Calculated properties

According to r2SCAN+rVV10, the reaction In-O-H* + ZrCl4 → In-O-ZrCl3* + HCl (next cycle's ligand exchange; following O-H* + InMe3 → O-InMe2* + CH4 and then O-InMe2* + H2O → O-InMe(OH)* + CH4 and then O-InMe(OH)* + H2O → O-In(OH)2* + CH4; the grafted In is bonded to one O and one OH of the surface) on α-cristobalite SiO2(101) with 4.9 single silanols per nm² (1.63 nm² cell) (remark: the starting surface has a lower form; charges from the smooth valence density) has a q_Bader(reacting O) at the TS of -1.21 e, a q_Bader(reacting H) at the TS of 0.38 e, a q_Bader(reacting Zr) at the TS of 2.49 e and a q_Bader(reacting Cl) at the TS of -0.36 e.